* gas-phase reaction GeH3(NHMe) → GeH4 + HN=CH2: transition-state theory on ωB97M(2)//PBE0-D3(BJ) (remark: not checked against measurements) log10 of the high-pressure rate constant in s⁻¹ (200 °C) -26.2, log10 of the high-pressure rate constant in s⁻¹ (300 °C) -19.4, log10 of the high-pressure rate constant in s⁻¹ (400 °C) -14.5
* the gas-phase reaction SiF3(NHiPr) → SiF3(NH2) + propene: transition-state theory on ωB97M(2)//PBE0-D3(BJ) (remark: not checked against measurements) log10 of the high-pressure rate constant in s⁻¹ (200 °C) -20.4, log10 of the high-pressure rate constant in s⁻¹ (300 °C) -14.5, log10 of the high-pressure rate constant in s⁻¹ (400 °C) -10.3
* gas-phase reaction ZnMe(NHEt) → ZnHMe + HN=CHMe: transition-state theory on CCSD(T)//PBE0-D3(BJ) (remark: not checked against measurements) log10 of the high-pressure rate constant in s⁻¹ (200 °C) -5.6, log10 of the high-pressure rate constant in s⁻¹ (300 °C) -2.3, log10 of the high-pressure rate constant in s⁻¹ (400 °C) 0.0
* gas-phase reaction AlH2Ph → AlH + C6H6: transition-state theory on ωB97M(2)//PBE0-D3(BJ) (remark: not checked against measurements) log10 of the high-pressure rate constant in s⁻¹ (200 °C) -20.3, log10 of the high-pressure rate constant in s⁻¹ (300 °C) -14.4, log10 of the high-pressure rate constant in s⁻¹ (400 °C) -10.2
* the gas-phase reaction W(OiPr)6 → W(OH)(OiPr)5 + propene: transition-state theory on ωB97M-V//PBE0-D3(BJ) (remark: not checked against measurements) log10 of the high-pressure rate constant in s⁻¹ (200 °C) -11.4, log10 of the high-pressure rate constant in s⁻¹ (300 °C) -6.9, log10 of the high-pressure rate constant in s⁻¹ (400 °C) -3.7
* the gas-phase reaction In(OEt) → InH + MeCHO: transition-state theory on ωB97M-V (remark: not checked against measurements; the saddle lies below the separated products) log10 of the high-pressure rate constant in s⁻¹ (200 °C) -0.9, log10 of the high-pressure rate constant in s⁻¹ (300 °C) 1.7, log10 of the high-pressure rate constant in s⁻¹ (400 °C) 3.5
* gas-phase reaction Al(OiPr)3 → Al(OH)(OiPr)2 + propene: transition-state theory on r2SCAN-D4//PBE0-D3(BJ) (remark: not checked against measurements) log10 of the high-pressure rate constant in s⁻¹ (200 °C) -12.2, log10 of the high-pressure rate constant in s⁻¹ (300 °C) -7.5, log10 of the high-pressure rate constant in s⁻¹ (400 °C) -4.2
* the gas-phase reaction AlH2(NH2) → AlH + NH3: transition-state theory on ωB97M-V//PBE0-D3(BJ) (remark: not checked against measurements; the program warned about an electronic state) log10 of the high-pressure rate constant in s⁻¹ (200 °C) -19.8, log10 of the high-pressure rate constant in s⁻¹ (300 °C) -13.9, log10 of the high-pressure rate constant in s⁻¹ (400 °C) -9.8
* the gas-phase reaction Ti(vinyl)Cl3 → TiHCl3 + C2H2: transition-state theory on ωB97M(2)//ωB97M-V (remark: not checked against measurements; the saddle lies below the separated products) log10 of the high-pressure rate constant in s⁻¹ (200 °C) -6.9, log10 of the high-pressure rate constant in s⁻¹ (300 °C) -3.4, log10 of the high-pressure rate constant in s⁻¹ (400 °C) -0.9
* the gas-phase reaction InCl2(NHMe) → InHCl2 + HN=CH2: transition-state theory on ωB97M-V//PBE0-D3(BJ) (remark: not checked against measurements) log10 of the high-pressure rate constant in s⁻¹ (200 °C) -5.7, log10 of the high-pressure rate constant in s⁻¹ (300 °C) -2.4, log10 of the high-pressure rate constant in s⁻¹ (400 °C) -0.1
* gas-phase reaction Mg(vinyl)2 → MgH(vinyl) + C2H2: transition-state theory on ωB97M-V//PBE0-D3(BJ) (remark: not checked against measurements) log10 of the high-pressure rate constant in s⁻¹ (200 °C) -8.5, log10 of the high-pressure rate constant in s⁻¹ (300 °C) -4.7, log10 of the high-pressure rate constant in s⁻¹ (400 °C) -2.1
* gas-phase reaction AsH2(iPr) → AsH3 + propene: transition-state theory on ωB97M-V//PBE0-D3(BJ) (remark: not checked against measurements) log10 of the high-pressure rate constant in s⁻¹ (200 °C) -16.4, log10 of the high-pressure rate constant in s⁻¹ (300 °C) -11.1, log10 of the high-pressure rate constant in s⁻¹ (400 °C) -7.4
* the gas-phase reaction SiMe3(NHEt) → SiHMe3 + HN=CHMe: transition-state theory on r2SCAN-D4//PBE0-D3(BJ) (remark: not checked against measurements) log10 of the high-pressure rate constant in s⁻¹ (200 °C) -22.1, log10 of the high-pressure rate constant in s⁻¹ (300 °C) -16.0, log10 of the high-pressure rate constant in s⁻¹ (400 °C) -11.8
* gas-phase reaction InCl2(NHEt) → InCl2(NH2) + C2H4: transition-state theory on ωB97M(2)//ωB97M-V (remark: not checked against measurements) log10 of the high-pressure rate constant in s⁻¹ (200 °C) -17.7, log10 of the high-pressure rate constant in s⁻¹ (300 °C) -12.2, log10 of the high-pressure rate constant in s⁻¹ (400 °C) -8.4
* gas-phase reaction Sc(vinyl)3 → ScH(vinyl)2 + C2H2: transition-state theory on PBE0-D3(BJ) (remark: not checked against measurements; the saddle lies below the separated products) log10 of the high-pressure rate constant in s⁻¹ (200 °C) -6.2, log10 of the high-pressure rate constant in s⁻¹ (300 °C) -2.1, log10 of the high-pressure rate constant in s⁻¹ (400 °C) 0.8
* gas-phase reaction TiH(OtBu)3 → Ti(OtBu)2 + tBuOH: transition-state theory on ωB97M(2)//PBE0-D3(BJ) (remark: not checked against measurements; the saddle lies below the separated products; the program warned about an electronic state; the products need a change of spin) log10 of the high-pressure rate constant in s⁻¹ (200 °C) -12.5, log10 of the high-pressure rate constant in s⁻¹ (300 °C) -7.8, log10 of the high-pressure rate constant in s⁻¹ (400 °C) -4.5
* gas-phase reaction SbH2(NEt2) → SbH + HNEt2: transition-state theory on ωB97M-V//PBE0-D3(BJ) (remark: not checked against measurements; the products need a change of spin) log10 of the high-pressure rate constant in s⁻¹ (200 °C) -5.4, log10 of the high-pressure rate constant in s⁻¹ (300 °C) -2.2, log10 of the high-pressure rate constant in s⁻¹ (400 °C) 0.1
* the gas-phase reaction Si(OtBu)4 → Si(OH)(OtBu)3 + Me2C=CH2: transition-state theory on ωB97M-V//PBE0-D3(BJ) (remark: not checked against measurements) log10 of the high-pressure rate constant in s⁻¹ (200 °C) -11.3, log10 of the high-pressure rate constant in s⁻¹ (300 °C) -6.8, log10 of the high-pressure rate constant in s⁻¹ (400 °C) -3.6
* gas-phase reaction P(OiPr)3 → P(OH)(OiPr)2 + propene: transition-state theory on ωB97M(2)//PBE0-D3(BJ) (remark: not checked against measurements) log10 of the high-pressure rate constant in s⁻¹ (200 °C) -13.0, log10 of the high-pressure rate constant in s⁻¹ (300 °C) -8.3, log10 of the high-pressure rate constant in s⁻¹ (400 °C) -5.0
* the gas-phase reaction Mo(OEt)4 → MoH(OEt)3 + MeCHO: transition-state theory on ωB97M-V (remark: not checked against measurements) log10 of the high-pressure rate constant in s⁻¹ (200 °C) -0.8, log10 of the high-pressure rate constant in s⁻¹ (300 °C) 1.6, log10 of the high-pressure rate constant in s⁻¹ (400 °C) 3.4
* the gas-phase reaction V(NtBu)(OtBu)3 → V(NtBu)(OH)(OtBu)2 + Me2C=CH2: transition-state theory on ωB97M(2)//PBE0-D3(BJ) (remark: not checked against measurements) log10 of the high-pressure rate constant in s⁻¹ (200 °C) -10.4, log10 of the high-pressure rate constant in s⁻¹ (300 °C) -6.1, log10 of the high-pressure rate constant in s⁻¹ (400 °C) -3.0
* gas-phase reaction PH2(OMe) → PH3 + HCHO: transition-state theory on PBE0-D3(BJ) (remark: not checked against measurements) log10 of the high-pressure rate constant in s⁻¹ (200 °C) -20.1, log10 of the high-pressure rate constant in s⁻¹ (300 °C) -14.3, log10 of the high-pressure rate constant in s⁻¹ (400 °C) -10.2
* the gas-phase reaction Ta(NEtMe)5 → TaH(NEtMe)4 + MeN=CHMe: transition-state theory on ωB97M(2)//PBE0-D3(BJ) (remark: not checked against measurements) log10 of the high-pressure rate constant in s⁻¹ (200 °C) -4.6, log10 of the high-pressure rate constant in s⁻¹ (300 °C) -1.5, log10 of the high-pressure rate constant in s⁻¹ (400 °C) 0.7
* gas-phase reaction Pb(OEt)4 → Pb(OH)(OEt)3 + C2H4: transition-state theory on ωB97M(2)//ωB97M-V (remark: not checked against measurements) log10 of the high-pressure rate constant in s⁻¹ (200 °C) -13.0, log10 of the high-pressure rate constant in s⁻¹ (300 °C) -8.3, log10 of the high-pressure rate constant in s⁻¹ (400 °C) -4.9
* gas-phase reaction AlMe2(NHtBu) → AlMe2(NH2) + Me2C=CH2: transition-state theory on r2SCAN-D4//PBE0-D3(BJ) (remark: not checked against measurements) log10 of the high-pressure rate constant in s⁻¹ (200 °C) -18.6, log10 of the high-pressure rate constant in s⁻¹ (300 °C) -13.0, log10 of the high-pressure rate constant in s⁻¹ (400 °C) -9.0
* the gas-phase reaction InMe2(StBu) → InMe2(SH) + Me2C=CH2: transition-state theory on ωB97M(2)//PBE0-D3(BJ) (remark: not checked against measurements) log10 of the high-pressure rate constant in s⁻¹ (200 °C) -13.1, log10 of the high-pressure rate constant in s⁻¹ (300 °C) -8.2, log10 of the high-pressure rate constant in s⁻¹ (400 °C) -4.8
* gas-phase reaction Ti(tBu)(NMe2)3 → TiH(NMe2)3 + Me2C=CH2: transition-state theory on ωB97M-V//PBE0-D3(BJ) (remark: not checked against measurements) log10 of the high-pressure rate constant in s⁻¹ (200 °C) -4.2, log10 of the high-pressure rate constant in s⁻¹ (300 °C) -1.1, log10 of the high-pressure rate constant in s⁻¹ (400 °C) 1.0
* gas-phase reaction Ta(tBu)F4 → TaHF4 + Me2C=CH2: transition-state theory on CCSD(T)//PBE0-D3(BJ) (remark: not checked against measurements) log10 of the high-pressure rate constant in s⁻¹ (200 °C) -2.9, log10 of the high-pressure rate constant in s⁻¹ (300 °C) -0.2, log10 of the high-pressure rate constant in s⁻¹ (400 °C) 1.7
* gas-phase reaction Ta(OtBu)5 → Ta(OH)(OtBu)4 + Me2C=CH2: transition-state theory on PBE0-D3(BJ)//ωB97M-V (remark: not checked against measurements) log10 of the high-pressure rate constant in s⁻¹ (200 °C) -9.0, log10 of the high-pressure rate constant in s⁻¹ (300 °C) -5.0, log10 of the high-pressure rate constant in s⁻¹ (400 °C) -2.2
* gas-phase reaction SiCl3(NEtMe) → SiHCl3 + MeN=CHMe: transition-state theory on CCSD(T)//PBE0-D3(BJ) (remark: not checked against measurements) log10 of the high-pressure rate constant in s⁻¹ (200 °C) -19.5, log10 of the high-pressure rate constant in s⁻¹ (300 °C) -13.8, log10 of the high-pressure rate constant in s⁻¹ (400 °C) -9.8
* gas-phase reaction SeH(NMe2) → Se + HNMe2: transition-state theory on ωB97M-V//PBE0-D3(BJ) (remark: not checked against measurements; the products need a change of spin) log10 of the high-pressure rate constant in s⁻¹ (200 °C) -2.8, log10 of the high-pressure rate constant in s⁻¹ (300 °C) 0.0, log10 of the high-pressure rate constant in s⁻¹ (400 °C) 1.9
* gas-phase reaction AlH2(SMe) → AlH + MeSH: transition-state theory on ωB97M-V//PBE0-D3(BJ) (remark: not checked against measurements; the program warned about an electronic state) log10 of the high-pressure rate constant in s⁻¹ (200 °C) -16.5, log10 of the high-pressure rate constant in s⁻¹ (300 °C) -11.2, log10 of the high-pressure rate constant in s⁻¹ (400 °C) -7.5